Simulation summary

Crystal & Symmetry & Theory & Remark & Energy of mixing from MgPb4S4Se and MgPb4Te4Se in the C2/m structure [meV/atom] \\
\hline
Pb$_4$MgTe$_3$SSe & Cm & TM & doubtful: it includes the strain energy of another functional's geometry & 19.51 \\